PuRu (110) in #221, 7.0 Å film by DFT-LDA (remark: doubtful) -> electronic DOS in a window of about ±0.2 eV centered on the Fermi energy 2.962 states/eV per atom, spin polarization P close to the Fermi level 74.33 %, highest spin moment of any atom 4.745 Bohr magnetons